DFT results

* hexagonal ZrO (P-62m), at 20 GPa: LDA density of states N(E) averaged over approximately EF ± 0.2 eV 0.041 states/eV per atom
* PtCu3 (Pm-3m), -3% uniaxial strain along [110]: r2SCAN density of states N(E) averaged over approximately EF ± 0.2 eV 0.422 states/eV per atom, energy relative to the unstrained structure 6.884 meV per atom, uniaxial tensile stress (negative in compression) -6.289 GPa
* In3GaN3Sb (P3m1), uniaxial [0001] strain of +1.5%, laterally clamped: N12 density of states N(E) averaged over approximately EF ± 0.2 eV 0.200 states/eV per atom
* NbMoAgAl5 (Pmm2): optB88-vdW density of states N(E) averaged over approximately EF ± 0.2 eV 0.350 states/eV per atom
* Ga4NP2Sb (Pmm2): PBEsol density of states N(E) averaged over approximately EF ± 0.2 eV 0.178 states/eV per atom
* Y3PdNiCuSi3 (P-6), -1.2% isotropic strain within the (0001) plane: HSE06 density of states N(E) averaged over approximately EF ± 0.2 eV 0.231 states/eV per atom, energy relative to the unstrained structure 2.460 meV per atom, mean in-plane stress σ∥ (positive = tensile) -1.835 GPa
* TiPt2S2Se4 (P3m1), under 1 GPa: rVV10 density of states N(E) averaged over approximately EF ± 0.2 eV 0.326 states/eV per atom
* ordered InP0.4Sb0.6 (Immm), under +1.12% shear between [100] and [001]: r2SCAN density of states N(E) averaged over approximately EF ± 0.2 eV 0.505 states/eV per atom, energy relative to the unstrained structure 0.281 meV per atom, shear stress τ 0.328 GPa